{"formula": "Pd8PtSb2", "sg": "Immm, no. 71", "xc": "r²SCAN", "G-modulus [GPa]": 40.7, "Young's modulus [GPa]": 113, "lateral contraction ratio ν": 0.39, "mass per unit volume [g/cc]": 11.8, "bulk modulus B [GPa]": 163, "AU": 1.0}
{"formula": "Ca2GeP2", "sg": "Cmc2_1, no. 36", "xc": "r²SCAN", "effective mass of electrons [m_0]": 0.34}
{"formula": "LiTiCoSi", "sg": "F-43m, no. 216", "xc": "HSE", "calculated Eg [eV]": 1.99}
{"formula": "AgAu5Ga2", "sg": "Immm, no. 71", "xc": "r²SCAN", "stiffness matrix element C44 [GPa]": 23.4, "stiffness matrix element C55 [GPa]": 17.2, "stiffness matrix element C66 [GPa]": 27.6}
{"formula": "Na2PdIn2O6", "sg": "C2/m, no. 12", "xc": "r²SCAN", "effective mass of electrons [m_0]": 3.70}
{"formula": "CsLaFeS3", "sg": "P2_1/m, no. 11", "xc": "r²SCAN+rVV10", "effective hole mass parallel to b [m_0]": 3.3}
{"formula": "FrCuF3", "sg": "P4/mbm, no. 127", "xc": "HSE", "calculated direct gap Eg^dir [eV]": 4.94, "calculated band gap including spin-orbit coupling [eV]": 4.93}
{"formula": "K4Na2SbAs", "sg": "P-6m2, no. 187", "xc": "r²SCAN+rVV10 shifted to the HSE06 gap", "refractive index in the long-wavelength limit": 2.55, "high-frequency relative permittivity": 6.51, "refractive index at 589 nm": 3.27, "long-wavelength birefringence": 0.050, "589 nm birefringence": 0.002, "photon energy hν at the 1 per micron onset of direct absorption [eV]": 1.05}